Simulation summary

Compound & Space group & Case & Method & Highest spin magnetic moment among all atomic sites [μ_B] \\
\hline
CsOsBr$_{6}$ & R$\bar{3}$m, No. 166 & - & N12-SX & 2.203 \\
Sr$_{3}$Ni$_{2}$O$_{5}$ & Immm, No. 71 & - & HSE06 hybrid DFT & 0.001 \\
NaLi$_{2}$CrF$_{6}$ & R$\bar{3}$, No. 148 & - & WC & 2.750 \\
RbCrTeO$_{6}$ & P312, No. 149 & P = 5 GPa & mTASK & 1.444 \\